[r2SCAN+rVV10 with HSE06 band edges] film of ZnF2(100) on Zr3N4(101): valence band offset (ZnF2 relative to Zr3N4) = -3.85 eV, conduction band offset (ZnF2 relative to Zr3N4) = 0.345 eV
[r2SCAN+rVV10 with HSE06 band edges] film of ZrSiO4(100) on CuRhO2(10-14), fit 2: valence band offset (ZrSiO4 relative to CuRhO2) = -1.84 eV, conduction band offset (ZrSiO4 relative to CuRhO2) = 2.36 eV
[r2SCAN+rVV10 with HSE06 band edges] film of ZnO(11-20) on SrCN2(01-12): valence band offset (ZnO relative to SrCN2) = -0.816 eV, conduction band offset (ZnO relative to SrCN2) = -2.70 eV
[r2SCAN+rVV10] Fm-3m MgS(100) on Ia-3 Lu2O3(100): ideal work of separation = 0.988 J m⁻², shortest nearest-neighbour distance across the interface = 1.86 Å, interface dipole potential = -0.755 eV